At the PET-OMat-S (machine-learned potential) level, F₄K₂Pd [No. 139] (biaxially strained by -2% in the (001) plane) shows a strain energy of 3.745 meV atom⁻¹ and an average in-plane normal stress (+ tensile, − compressive) of -1.730 GPa.